## CsNaTe [#129]
HSE06+D3 results
atomic volume: 37.1 Å³/atom

## (1 3 2)-oriented Zr6ZnIn5 surface [#65]
DFT-r2SCAN results
work function: 4.16 eV

## Ba2MgTe3 [#62]
DFT-r2SCAN results
K0: 31 GPa

## Hf2SnP [#194]
the Boltzmann equation for a metal (on r²SCAN's electron-phonon coupling, with PBEsol's spin-orbit correction) results
r2SCAN electron mean free path at 300 K, including any spin-orbit correction: 2.8 nm
resistivity due to phonon scattering at 300 K, calculated with the r2SCAN functional and any correction for spin-orbit interaction: 62.30 μΩ cm
ρ(300 K) for 8 nm × 8 nm wire (r2SCAN, SOC-corrected where applicable): 72.0 μΩ cm
Drude scattering time τ at 300 K: 4.64 fs
maximum-to-minimum directional resistivity ratio from r2SCAN with any spin-orbit coupling correction: 1.43
minimum over directions of the phonon-limited resistivity ρ at 300 K (r2SCAN, with SOC correction if any): 56.05 μΩ cm

## CuBTeS [#9]
DFT-r2SCAN results
magnetic moment: 0.00 μB per atom

## Li5NbO5 [#12]
DFT-r2SCAN results
modulus of rigidity (G): 72 GPa
modulus of elasticity: 176 GPa

## SnV2O6 [P-31m]
DFT-r2SCAN results
site magnetic moment (max.): 0.77 μB
magnetic polarization J: 0.25 T
Fermi-level spin polarization magnitude: 100 %
min(E_non-FM) − EFM: 19 meV per magnetic atom

## Mn11Pd21 [#123]
r²SCAN, Reuss's bound at 300 K results
bulk modulus (Reuss bound) at 300 K calculated with r²SCAN: 143.0 GPa

## LuWO4 [#2]
r²SCAN+U results
high-frequency relative permittivity: 5.67

## Ag3ZnIn [#2]
DFT-r2SCAN results
bulk resistivity at room temperature: 9.0 μΩ cm

## Ag2TiTe3 [#12]
DFT-r2SCAN results
crystal density: 6.64 g/cc
energy above the lowest-energy combination of other phases: 37 meV/atom
cohesion energy: 3.30 eV atom⁻¹

## NaGeIO6 [#149]
DFT-r2SCAN results
ΔHf: -1.13 eV atom⁻¹

## MgIn5S8 [#216]
G0W0 from r²SCAN results
G0W0/r2SCAN relative band narrowing at EF: -9 %
occupied band width W_occ (G0W0 starting from r²SCAN): 1.57 eV
G_0W_0(r²SCAN) QP spectral weight Z at the Fermi energy: 0.668

## SnV3O8 [#1]
r²SCAN+U results
magnetic moment: 0.25 μB per atom

## SbF3 [Ama2]
r²SCAN+D4 results
modulus of rigidity (G): 9 GPa
modulus of elasticity: 24 GPa

## NaCu3TiSe4 [#215]
DFT-HSE06 results
atomic volume: 22.9 Å³/atom

## HgGaSbTe [#160]
r²SCAN+rVV10 results
atomic volume: 31.3 Å³/atom

## CdCo2O4 (cadmium cobaltite) [#227], element: Co
r²SCAN+U+V (U and V by linear response) results
largest atomic magnetic moment from r²SCAN+U+V: 0.00 μB

## (0 0 1)-oriented brannerite-type magnesium metavanadate surface [#12]
DFT-r2SCAN results
E_vac − E_VBM: 7.42 eV

## Sc5SeS4 [#166]
DFT-r2SCAN results
lowest principal value of ρe-ph at 300 K from the r2SCAN functional: 42.94 μΩ cm
maximum-to-minimum directional resistivity ratio from the r²SCAN functional: 1.54
r2SCAN electron-phonon resistivity at 77 K in the Ziman approximation: 7.84 μΩ cm
temperature coefficient of the phonon-limited resistivity at 300 K in r2SCAN: 0.361 % per K
r2SCAN Drude scattering time τ at 300 K: 4.1 fs
r2SCAN plasma frequency: 4.94 eV

## Ti2AlGe3 [#38]
r²SCAN+rVV10 results
atomic volume: 15.7 Å³/atom

## CdBeSe2 [#122]
DFT-r2SCAN results
crystal density: 5.23 g/cc
energy above the lowest-energy combination of other phases: 29 meV/atom
cohesion energy: 3.30 eV atom⁻¹

## AgZn2GaS4 [I-42m]
an optimally tuned hybrid with spin-orbit coupling results
calculated E_gap: 3.19 eV

## Zn2SiTe4 [#121]
DFT-r2SCAN results
r2SCAN-BTE phonon thermal conductivity at 300 K, maximised over all directions: 6.91 W m-1 K-1